We ran DFT (r2SCAN) on the (100) face of Zr3H5 (zirconium hydride) [C2/m] and found that its work function is 3.79 eV. When GdAg8Hg16Ga7S32 [P-42m] is calculated with hybrid DFT (HSE06), the calculated band gap is 1.24 eV.